{"compound": "Mo4Rh2Ir3", "space_group": "C2/m", "method": "r2SCAN meta-GGA", "states at the Fermi level per eV per atom of its element (Mo 4d)": 0.86, "states at the Fermi level per eV per atom of its element (Rh 4d)": 0.56, "states at the Fermi level per eV per atom of its element (Ir 5d)": 0.53}
{"compound": "Sr2Fe2Ge2N", "space_group": "C2/m", "method": "r2SCAN meta-GGA", "states at the Fermi level per eV per atom of its element (Sr 4d)": 0.13, "states at the Fermi level per eV per atom of its element (Fe 3d)": 0.40, "states at the Fermi level per eV per atom of its element (Ge 4s)": 0.013, "states at the Fermi level per eV per atom of its element (Ge 4p)": 0.28, "states at the Fermi level per eV per atom of its element (N 2p)": 0.099}
{"compound": "Ni14IrZn", "space_group": "Amm2", "method": "r2SCAN meta-GGA", "states at the Fermi level per eV per atom of its element (Ni 3d)": 1.12, "states at the Fermi level per eV per atom of its element (Ir 5d)": 0.87, "states at the Fermi level per eV per atom of its element (Zn 3d)": 0.023}
{"compound": "La4AuZn3", "space_group": "P4/mmm", "method": "r2SCAN meta-GGA", "states at the Fermi level per eV per atom of its element (La 5d)": 1.35, "states at the Fermi level per eV per atom of its element (La 4f)": 0.13, "states at the Fermi level per eV per atom of its element (Au 5d)": 0.076, "states at the Fermi level per eV per atom of its element (Zn 3d)": 0.020}